Calculated properties

crystal; symmetry; method; result; expt.
orthorhombic dilithium nickel tetrafluoride; Imma, no. 74; r2SCAN+U; "density 3.49 g/cm³; energy above competing phases 6 meV/atom"; Li2NiF4 (inverse spinel, Fd-3m): density = 3.44 g/cm³
Cr4O5(OH)3; Pm; PBE+U; "density 4.46 g/cm³; states at Fermi level 0.08 per eV per atom"; -
Re3BC; Cmcm; DFT (r2SCAN); "density 17.36 g/cm³; cohesive energy 7.16 eV/atom; states at Fermi level 0.52 per eV per atom"; -
cubic elemental tantalum; Fd3̄m, no. 227; DFT (PBE); "density 15.93 g/cm³; energy above competing phases 115 meV/atom; cohesive energy 8.02 eV/atom; states at Fermi level 1.10 per eV per atom"; Ta (Im-3m): density = 16600 kg/m³ (at STP), cohesive energy = 8.1 eV per atom (0 K)
LiMnCoNi; F-43m; DFT (PBE); "density 6.77 g/cm³; energy above competing phases 188 meV/atom; cohesive energy 3.71 eV/atom; states at Fermi level 1.33 per eV per atom"; -
Rb3YCl6; Fm-3m; r2SCAN+rVV10; "density 2.59 g/cm³; energy above competing phases 93 meV/atom; cohesive energy 3.90 eV/atom"; -
Li4(PO4)F; Cc; DFT (r2SCAN); "density 2.45 g/cm³; energy above competing phases 9 meV/atom; cohesive energy 4.89 eV/atom"; -
rhombohedral Rh₂MnSi; R3̄m, no. 166; DFT (r2SCAN); "density 9.04 g/cm³; energy above competing phases 28 meV/atom; cohesive energy 5.41 eV/atom; states at Fermi level 0.33 per eV per atom"; -